Simulation summary

Compound; Space group; Functional; Volume [Å³ per atom]
monoclinic Sr2HfZrO6; Cm; SevenNet-0 (machine-learned potential); 15.7